Simulation summary

formula  symmetry  case  method  remark  result
4H-silicon carbide  -  Ti_Si-F_i complex, 4H polytype, charge -1, on the Si site with 4 C at 1.89 to 1.90 Å, atom: Ti with 1 F at 1.92 Å and 4 C at 2.02 to 2.06 Å, part of the defect  HSE06 ΔSCF on r2SCAN geometries  such values missed their lab check, which had only other elements  Ti 2p binding energy minus that of titanium substituting for silicon in charge state 0 -0.40 eV
o-Hf0.5Zr0.5O2 layer with TiN(111) contacts on both sides and a surplus of 5.6 O atoms per nm²  -  Ti atom (bonded to 3 N at 2.05 to 2.09 Å and 3 O at 2.13 to 2.18 Å; bonded to the added O; in the electrode's outer plane that the polarization points towards) at interstitial O (1.2 Å outside the electrode's outer plane that the polarization points towards) in a stack  r2SCAN ΔSCF  atoms' shifts narrowly missed their lab check; one small model of the interface; the oxide has a head-to-head domain wall; includes a wider rearrangement of the stack; atoms move off their sites  Ti 2p CLS vs. the same atom with the defect absent 0.01 eV
TiN(001)/monoclinic ZrO2(010)/TiN(001) capacitor with excess oxygen (5.5 atoms/nm²)  -  Ti atom (bonded to 2 O at 1.92 to 2.06 Å, 4 N at 2.01 to 2.64 Å and 1 C at 2.08 Å; bonded to the added C; 0.4 Å outside the electrode's outer plane) at C on N's site (in the electrode's outer plane) in a stack  r2SCAN ΔSCF  atoms' shifts narrowly missed their lab check; one small model of the interface  Ti 2p CLS vs. the same atom with the defect absent -0.20 eV
ordered Hf0.5Zr0.5O2  Pc  Ti_Hf-Y_Hf complex, polar orthorhombic phase, Hf and Zr in alternate (001) planes, charge -1, atom: Ti with 7 O at 1.82 to 2.50 Å, part of the defect  HSE06 ΔSCF on r2SCAN geometries  such values missed their lab check, which had only other elements  Ti 2p binding energy minus that of titanium substituting for hafnium in charge state 0 -0.28 eV
β-Ga2O3  C2/m  Ti on Ga's site next to interstitial O, charge -1, on the Ga site with 6 O at 1.94 to 2.07 Å, atom: Ti with 7 O at 1.91 to 2.36 Å, part of the defect  r2SCAN ΔSCF  such values missed their lab check, which had only other elements  Ti 2p binding energy minus that of titanium substituting for gallium in charge state +1 -1.65 eV; initial-state term of ΔEB(Ti 2p) (reference: Ti on the Ga site, defect charge +1) -1.61 eV; final-state contribution to the Ti 2p core-level shift relative to Ti on the Ga site in charge state +1 -0.04 eV
hafnium silicate  I41/amd  Al_Si-Ti_Hf complex, charge -1, atom: Ti with 8 O at 1.89 to 2.29 Å, part of the defect  PBEsol ΔSCF on r2SCAN geometries  such values missed their lab check, which had only other elements  Ti 2p binding energy minus that of titanium substituting for hafnium in charge state 0 -0.48 eV
a-HfO2/a-SiO2 capacitor with TiN(001) top and bottom electrodes and an extra 1.7 O atoms per nm²  -  Ti atom (bonded to 6 N at 2.05 to 2.13 Å; 3.1 Å from the defect's centre; 2.1 Å into the electrode from the electrode's outer plane against the amorphous HfO2) at interstitial H (1.0 Å outside the electrode's outer plane against the amorphous HfO2) in a stack  PBEsol ΔSCF on r2SCAN geometries  atoms' shifts narrowly missed their lab check; one small model of the interface; the stack has a lower, rebuilt form  Ti 2p CLS vs. the same atom with the defect absent 0.10 eV; Ti 2p binding-energy shift excluding final-state screening, vs. the same atom with no defect 0.20 eV; core-hole screening contribution to the Ti 2p shift with respect to the same atom in the absence of the defect -0.10 eV
TiN(001)/a-Ta2O5/TiN(001) (+5.2 O/nm²)  -  Ti atom (bonded to 5 N at 1.99 to 2.16 Å; 2.2 Å from the defect's centre; in the electrode's outer plane) at C on O's site (in the electrode's outer plane) in a stack  r2SCAN ΔSCF  atoms' shifts narrowly missed their lab check; one small model of the interface; includes a wider rearrangement of the stack; atoms move off their sites  Ti 2p CLS vs. the same atom with the defect absent -0.53 eV
m-zirconia  -  Ge_Zr-Ti_Zr complex, charge -2, atom: Ti with 7 O at 1.85 to 2.37 Å, part of the defect  PBEsol ΔSCF on r2SCAN geometries  such values missed their lab check, which had only other elements; less sure, as charge may have moved towards the hole  Ti 2p binding energy minus that of titanium substituting for zirconium in charge state 0 -1.00 eV